compound & theory & remark & result \\
\hline
cubic RbF (100)/cubic GaAs (110), lattice match 2 & r²SCAN+rVV10 & - & work per unit area to separate the interface into two free surfaces 0.171 J m⁻²; shortest distance across the interface 3.48 Å; interface dipole Δ -0.213 eV \\
tetragonal NbAs (103)/rhombohedral NdAlO$_3$ (11$\bar{2}$0) & r²SCAN+rVV10 & this method failed a lab check: work of separation & work per unit area to separate the interface into two free surfaces 0.874 J m⁻² \\
cubic SrO (100)/cubic CaS (100) & r²SCAN+rVV10 & - & work per unit area to separate the interface into two free surfaces 0.454 J m⁻²; shortest distance across the interface 2.31 Å; interface dipole Δ -0.757 eV \\
Im-3m Cr(100) on P4/mmm MnPt(001) & r²SCAN+rVV10 & - & work per unit area to separate the interface into two free surfaces 4.80 J m⁻²; shortest distance across the interface 2.70 Å; ΔΦ (film relative to the substrate) -1.35 eV \\
cubic Al (111)/tetragonal CuInTe$_2$ (110) & r²SCAN+rVV10 & this method failed a lab check: work of separation & work per unit area to separate the interface into two free surfaces 0.691 J m⁻² \\
orthorhombic Sb$_2$Se$_3$ (100)/cubic Cu$_3$VSe$_4$ (110) & r²SCAN+rVV10 & - & work per unit area to separate the interface into two free surfaces 0.471 J m⁻²; shortest distance across the interface 2.35 Å; interface dipole Δ -0.358 eV \\
cubic Pb (111)/monoclinic MnPS$_3$ (001) & r²SCAN+rVV10 & this method failed a lab check: work of separation & work per unit area to separate the interface into two free surfaces 0.341 J m⁻² \\
F-43m AlAs(110) on C2/m Ga2O3(100) & r²SCAN+rVV10 & - & work per unit area to separate the interface into two free surfaces 0.832 J m⁻²; shortest distance across the interface 1.82 Å; interface dipole Δ 0.577 eV \\
rhombohedral RbTmS$_2$ (0001)/tetragonal AgGaSe$_2$ (101) & r²SCAN+rVV10 & - & work per unit area to separate the interface into two free surfaces 0.225 J m⁻²; shortest distance across the interface 3.35 Å; interface dipole Δ -2.60 eV \\
cubic Ti$_3$InN (110)/tetragonal ZrSiS (001) & r²SCAN+rVV10 & - & work per unit area to separate the interface into two free surfaces 2.38 J m⁻²; shortest distance across the interface 2.35 Å; ΔΦ (film relative to the substrate) -1.32 eV \\
tetragonal RbN$_3$ (001)/tetragonal CuGaS$_2$ (110), lattice match 2 & r²SCAN+rVV10 & - & work per unit area to separate the interface into two free surfaces 0.571 J m⁻²; shortest distance across the interface 2.00 Å; interface dipole Δ -0.729 eV \\
cubic AlAs (100)/cubic KMgH$_3$ (100), lattice match 3 & r²SCAN+rVV10 & - & work per unit area to separate the interface into two free surfaces 1.32 J m⁻²; shortest distance across the interface 1.62 Å \\
cubic Mg$_2$Sn (110)/rhombohedral Ba$_3$Nb$_2$O$_8$ (01$\bar{1}$2) & r²SCAN+rVV10 & - & work per unit area to separate the interface into two free surfaces 0.931 J m⁻²; shortest distance across the interface 1.97 Å; interface dipole Δ 1.43 eV \\
Bi (0001) on top of SiO$_2$ (110) (rutile type) & r²SCAN+rVV10 & this method failed a lab check: a work of adhesion's change between two substrates & reversible work per unit area to separate the interface into two free surfaces 0.340 J m⁻²; W$_{ad}$ (capped at 2γ_metal) 0.344 J m⁻²; wetting angle θ 84.0 degrees \\
cubic Ir (111)/hexagonal CdS (10$\bar{1}$0) & r²SCAN+rVV10 & this method failed a lab check: work of separation & work per unit area to separate the interface into two free surfaces 1.61 J m⁻² \\
cubic ScAl$_3$ (111)/hexagonal Pt$_2$Ge (11$\bar{2}$1) & r²SCAN+rVV10 & - & work per unit area to separate the interface into two free surfaces 3.36 J m⁻²; shortest distance across the interface 2.42 Å; ΔΦ (film relative to the substrate) -0.877 eV \\
cubic TmAu (111)/cubic Cu (111) & r²SCAN+rVV10 & - & work per unit area to separate the interface into two free surfaces 2.64 J m⁻²; shortest distance across the interface 2.58 Å; ΔΦ (film relative to the substrate) -1.27 eV \\
cubic K$_3$OI (100)/tetragonal AgAlTe$_2$ (110) & r²SCAN+rVV10 & - & work per unit area to separate the interface into two free surfaces 1.16 J m⁻²; shortest distance across the interface 1.69 Å; interface dipole Δ -2.63 eV \\
tetragonal Sn (100)/trigonal Ag$_2$F (01$\bar{1}$1) & r²SCAN+rVV10 & - & work per unit area to separate the interface into two free surfaces 1.16 J m⁻²; shortest distance across the interface 2.29 Å; ΔΦ (film relative to the substrate) -0.633 eV \\
tetragonal Sn (110)/hexagonal Nb$_2$AlC (0001) & r²SCAN+rVV10 & - & work per unit area to separate the interface into two free surfaces 3.30 J m⁻²; shortest distance across the interface 2.86 Å; ΔΦ (film relative to the substrate) -0.320 eV \\
cubic HfO$_2$ (110)/rhombohedral CaMgC$_2$O$_6$ (10$\bar{1}$1) & r²SCAN+rVV10 & - & work per unit area to separate the interface into two free surfaces 1.34 J m⁻²; shortest distance across the interface 2.17 Å; interface dipole Δ 0.453 eV \\
cubic MgPd (110)/monoclinic Sc$_2$Si$_2$O$_7$ (110) & r²SCAN+rVV10 & this method failed a lab check: work of separation & work per unit area to separate the interface into two free surfaces 0.833 J m⁻² \\
trigonal BaMg$_2$Sb$_2$ (0001)/trigonal HfSe$_2$ (0001) & r²SCAN+rVV10 & - & work per unit area to separate the interface into two free surfaces 0.387 J m⁻²; shortest distance across the interface 2.84 Å; interface dipole Δ -0.631 eV \\
monoclinic Ni$_3$Sn$_4$ (001)/cubic PrHg (100) & r²SCAN+rVV10 & - & work per unit area to separate the interface into two free surfaces 2.50 J m⁻²; shortest distance across the interface 2.67 Å; ΔΦ (film relative to the substrate) 1.28 eV \\
orthorhombic Ti$_3$B$_4$ (001)/cubic TaC (100) & r²SCAN+rVV10 & - & work per unit area to separate the interface into two free surfaces 4.97 J m⁻²; shortest distance across the interface 2.05 Å; ΔΦ (film relative to the substrate) 0.294 eV \\
cubic Ir (110)/orthorhombic Ag$_2$SO$_4$ (111) & r²SCAN+rVV10 & this method failed a lab check: work of separation & work per unit area to separate the interface into two free surfaces 1.90 J m⁻² \\
Co (0001) on top of rock salt-structured MgO (001) & r²SCAN+rVV10 & this method failed a lab check: a work of adhesion's change between two substrates & reversible work per unit area to separate the interface into two free surfaces 0.970 J m⁻²; W$_{ad}$ (capped at 2γ_metal) 0.974 J m⁻²; wetting angle θ 128 degrees \\
tetragonal CoSn$_2$ (101)/cubic Mo (100), lattice match 2 & r²SCAN+rVV10 & - & work per unit area to separate the interface into two free surfaces 3.37 J m⁻²; shortest distance across the interface 2.45 Å; ΔΦ (film relative to the substrate) 0.443 eV \\
TaN (10$\bar{1}$0) [P$\bar{6}$2m]/hexagonal Cr$_2$AlC (0001) & r²SCAN+rVV10 & - & work per unit area to separate the interface into two free surfaces 4.57 J m⁻²; shortest distance across the interface 1.89 Å; ΔΦ (film relative to the substrate) -0.0958 eV \\
P42/mnm MnF2(110) on P42/mnm SnO2(110) & r²SCAN+rVV10 & - & work per unit area to separate the interface into two free surfaces 2.06 J m⁻²; shortest distance across the interface 2.04 Å; interface dipole Δ -0.334 eV \\
Im-3m Na(111) on Pnma Nb2C(100) & r²SCAN+rVV10 & - & work per unit area to separate the interface into two free surfaces 1.49 J m⁻²; shortest distance across the interface 2.56 Å; ΔΦ (film relative to the substrate) -0.807 eV \\
orthorhombic PrScO$_3$ (101)/cubic SrTiO$_3$ (100), lattice match 3 & r²SCAN+rVV10 & - & work per unit area to separate the interface into two free surfaces 2.80 J m⁻²; shortest distance across the interface 1.87 Å; interface dipole Δ -0.831 eV \\